Simulation summary

Compound & Symmetry & System & Method & Remark & Result \\
\hline
reaction Zr(MeCp)(CH3)* → Zr(MeCp)* + CH3* on Si-terminated ZrSi2(021) (axes c < a < b) & - & - & harmonic transition-state theory on r²SCAN+rVV10//rev-vdW-DF2 & the same calculation in rev-vdW-DF2 missed its lab check on barriers & log10 k$_{fwd}$ (s⁻¹) at 200 °C 10.7; log10 k$_{fwd}$ (s⁻¹) at 300 °C 11.1; log10 k$_{fwd}$ (s⁻¹) at 400 °C 11.4; lg(k$_{rev}$/s⁻¹) at 300 °C, site-normalised, unit coverages 0.1 \\
amorphous InGaZnO_x (In/Ga/Zn molar ratio 3/1/2) & - & O atom (neighbours Ga at 1.85 Å (which has 4 O), Zn at 2.00 Å (3 O), In at 2.05 Å (5 O), Zn at 2.42 Å (6 O); 2.78 Å from the defect) at an O vacancy (charge 0; the missing O was bonded to 1 In and 2 Zn; nearest metals Zn at 1.7 Å, Zn at 1.8 Å, In at 1.8 Å, In at 3.2 Å and Ga at 3.5 Å) & LAK on r²SCAN geometries & such values missed their lab check; a learned potential made the glass & C_Q(¹⁷O) 3.98 MHz; asymmetry η$_Q$ of the quadrupole coupling tensor 0.75 \\
Pmc21 MgZnO$_2$ doped with 1.3×10^21 cm^-3 H on O sites (3.12% substitution) & - & ordered alloy, periodic array of neutral dopants, site beside 2 Mg and 2 Zn, at the undoped r2SCAN lattice, site symmetry m, no spin-orbit coupling & LAK on r²SCAN geometries & not checked against measurements; another form is close in energy, and other methods may prefer it & VBM energy of the doped crystal relative to the pristine VBM, after alignment at the host cores -0.053 eV; remaining spectral weight at the top of the valence band 87 %; projection of the VBM state onto H 0.0 %; host-core-aligned shift of the conduction band minimum (CBM) with doping 0.179 eV; remaining spectral weight at the bottom of the conduction band 95 %; H contribution to the conduction band minimum 2.7 % \\
the reaction CH2CHCHCH2* → CH2CHCCH2* + H* on Rh(211) precovered with 5.6 O per nm² & - & 1.07 nm² cell & harmonic transition-state theory on rev-vdW-DF2 & this method missed its lab check on clean surfaces' barriers; the layer rearranges into a higher form than its reference, and a lower one may exist; the search may have missed a lower arrangement of the layer; any barrier to entering the layer is left out & log10(s$_r$) at 300 °C, with s$_r$ the reactive sticking coefficient without blocking by the layer 0.0 \\
amorphous In-Ga-Zn oxide (In:Ga:Zn = 10:1:1) & - & In atom (bonded to 6 O; to 5 O without the defect; 2.80 Å from the defect) at interstitial H (charge -1; as a hydroxyl; nearest metals In at 2.4 Å, In at 2.7 Å, In at 2.8 Å, Ga at 2.9 Å and In at 3.4 Å) & r2SCAN & such values missed their lab check, which had only other elements; a learned potential made the glass; the structure isn't a minimum in HSE06; it may ionize in a larger cell; metals trap two of the electrons, and in HSE06 such forms are almost never as stable as charge +1; includes a lasting rearrangement of the glass & C_Q (e²qQ/h) of ¹¹⁵In 457 MHz; asymmetry η$_Q$ of the quadrupole coupling tensor 0.51 \\
initially bare Si0.5Ge0.5(100), with buckled dimers (p(2×2)), after adsorbing 8.2 Br per nm² & - & removal of one surface atom as SiBr2(g), 1.23 nm² cell & rev-vdW-DF2//r²SCAN+rVV10 & not checked against measurements; a rebuilt layer, which a real surface needn't reach; an upper bound; one random arrangement of the alloy & E$_{rem}$, lowest value among the sites found, any ligands sourced from the surface 2.58 eV \\
O interstitial near the amorphous HfO$_2$/monolayer WS$_2$ interface & - & within amorphous HfO$_2$, 3.7 Å off interface 2, attached to 2 Hf in charge state q = 0, to 4 Hf in charge state q = -2 & HISS & one site in one model; shallow levels aren't counted; includes a wider rearrangement of the stack; the defect moves or rebonds away from this site; its depth differs with its charge & thermodynamically stable charge state for a Fermi energy at the VBM of single-layer WS$_2$ 0.00 e; q$_{stable}$ (E$_F$ = E$_{CBM}$ of monolayer WS$_2$) -2 e \\
clean Mo(110) surface & - & band of the antisymmetric deformation of CH3 bonded to Al (mixed with the antisymmetric deformation of CH3 bonded to Al and Mo; 2 modes per cell) at the reacting site after the step AlMe3 → AlMe2* + Me*, slab model with a cell area of 1.1 nm² & rev-vdW-DF2 & not checked against measurements; the product may have lower forms & IR intensity per cell with the field normal to the surface 2.0 km/mol \\
beta-silicon nitride & - & oxygen-magnesium pair ($\mathrm{O_{i}}$–$\mathrm{Mg_{Si}}$), charge -1, spin 1/2, about Cs symmetry, nucleus: Si with 4 N at 1.72 to 1.75 Å, 2.76 Å from the atom with the most spin & r²SCAN on HSE06 geometries & - & ∫(ρ↑ − ρ↓) dV over the atom's Voronoi cell 0.000 electrons \\
clean (110) surface of rutile-phase GeO$_2$ following HF adsorption to a coverage of 0.9 molecules/nm² & - & in-plane supercell area: 1.07 nm2 & HSE06//r²SCAN+rVV10 & sensitive to the slab's thickness & VBM of the upper half of the slab vs. vacuum -9.08 eV; LUMO energy of the top half of the slab with respect to the vacuum level -5.50 eV \\
Si dangling bond (backed by three O) with added NH2 near the interface of SiO2 on Si0.75Ge0.25(110) strained to Si & - & 4.3 Å deep in a-SiO$_2$, measured from interface 2 & HSE06 & one site in one model & total spin moment in charge state 0 0.00 μB \\
wurtzite gallium(III) nitride & P6$_3$mc & silver replacing gallium, charge 0, spin 1, about Cs symmetry, nucleus: N with 3 Ga at 1.89 to 1.92 Å and 1 Ag at 2.13 Å, 3.49 Å from the atom with the most spin, mean of 2 alike & r²SCAN on HSE06 geometries & in a test radical the isotropic part was over 25% off the all-electron value & ¹⁴N isotropic hyperfine coupling constant 6.81 MHz; dipolar hyperfine coupling T of ¹⁴N (A∥ = A$_{iso}$ + 2T) 3.81 MHz \\